First-principles data

InBiTe2 [R3m] / r²SCAN / elastic Debye temperature: 130.1 K
GaBPSb [I2_12_12_1] / MACE-MPA-0 (machine-learned potential) / elastic Debye temperature: 313.6 K
NaBaSrO6I [F-43m] / MACE-MPA-0 (machine-learned potential) / elastic Debye temperature: 392.5 K
YVN2 [R-3m] / HSE / elastic Debye temperature: 723.1 K
Al6P5As [C222] / GFN1-xTB (tight binding) / elastic Debye temperature: 454.0 K
In3P2As [C2/m] / PET-OMAD-S (machine-learned potential) / elastic Debye temperature: 247.1 K
V2CGa [R-3m] / GGA-PBEsol / elastic Debye temperature: 565.1 K
Ta2MoLi [P4/mmm] / GGA-PBEsol / elastic Debye temperature: 303.1 K
Rh5Zn [Cmmm] / GGA-PBEsol / elastic Debye temperature: 435.7 K
Sr2Cu2In [Immm] / r²SCAN / elastic Debye temperature: 219.6 K
AgGaSn2 [P4/mmm] / optPBE-vdW / elastic Debye temperature: 139.3 K
yttrium(III) selenide [C2/m] / GGA-PBEsol / elastic Debye temperature: 262.4 K / hole mass (harmonic mean over directions): 0.461 m_e
Zr2GaP [R-3m] / GGA-PBEsol / elastic Debye temperature: 323.9 K
NbPdGa [I4mm] / GGA-PBEsol / elastic Debye temperature: 377.1 K
BaMgAg [P-6m2] / GGA-PBEsol / elastic Debye temperature: 137.4 K
LaYSe4 [C2/m] / r²SCAN / elastic Debye temperature: 215.4 K
Nb5Ga [P2/m] / GGA-PBEsol (remark: doubtful: it relaxed to a cell whose proportions differ from the given one's by over 8%) / elastic Debye temperature: 331.3 K
MgAuCu2 [I4/mmm] / GGA-PBEsol / elastic Debye temperature: 292.6 K
Ta10PdPt [C2/m] / PET-OMAD-S (machine-learned potential) / elastic Debye temperature: 245.4 K
Rb2PdF3Br [Amm2] / r²SCAN / elastic Debye temperature: 177.1 K
CSi7 [Pmm2] / PET-OMAD-S (machine-learned potential) / elastic Debye temperature: 622.2 K
ScZrAl [I4mm] / r²SCAN / elastic Debye temperature: 381.9 K
W2Ta2C3 [C2/m] / GGA-PBEsol / elastic Debye temperature: 485.8 K
SrYNO [P4/mmm] / GGA-PBEsol / elastic Debye temperature: 532.9 K
MnSbO2I [P2_1/m] / GGA-PBEsol (remark: not the ground state) / elastic Debye temperature: 214.3 K
HfSi [Fm-3m] / PET-OMAD-S (machine-learned potential) / elastic Debye temperature: 287.9 K
Sr2CdB2O6 [C2/m] / GGA-PBEsol / elastic Debye temperature: 411.1 K
In2PSb [I-42d] / MACE-MPA-0 (machine-learned potential) / elastic Debye temperature: 206.3 K
Zr2GaC [P6_3/mmc] / PET-OMat-S (machine-learned potential) / elastic Debye temperature: 424.8 K
YScSe2 [P4/mmm] / GGA-PBEsol / elastic Debye temperature: 309.6 K
V5Os [Cmmm] / GGA-PBEsol / elastic Debye temperature: 408.3 K
ordered ScSe0.5Te0.5 [R3m] / GGA-PBEsol / elastic Debye temperature: 332.0 K